DFT results

## Sr3CoC3N3 (No. 176)
GAM results
calculated bandgap energy: 0.9 eV

## W5RuIr4 intermetallic (No. 123)
r2SCAN+D3(BJ)-ATM+SOC results
remark: doubtful: it includes the strain energy of another functional's geometry
ΔH_f: -0.2 eV per atom

## NiAuSn2 intermetallic (No. 59), (100) surface plane, film thickness 7.7 Å
HSE03 results
remark: doubtful: it includes the strain energy of another functional's geometry
γ_surf: 0.7 J/m2

## BaSr2Ca4 intermetallic (No. 156), (11-20) surface plane, film thickness 10.0 Å
AM05 results
electron work function: 1.1 eV

## Y5Sc4Rh4 intermetallic (No. 87)
GGA-PBEsol results
lowest optical phonon frequency at Γ (imaginary shown as negative): 41.04 cm⁻¹

## Hf2ZrS2Se4, neutral sulfur antisite on the selenium site (S_Se) (next to 2 Hf and 1 Zr) in a sheet, 27-atom supercell
rVV10 results
electron affinity (EA): 5.1 eV

## W3Mo2S5Se5 (No. 8), isolated sheet, 2-layer
rVV10 results
calculated bandgap energy: 1.2 eV

## Cd3Zn3STe5 (No. 1), gallium on the zinc site (Ga_Zn) (site 1 of 3), site fraction 1/6
r²SCAN results
unit-cell edge length a: 4.419 Å
b: 7.223 Å
c-axis length: 11.63 Å
avg. dopant–NN distance (4 neighbors): 2.725 Å
relative change in volume per atom: 1.221 %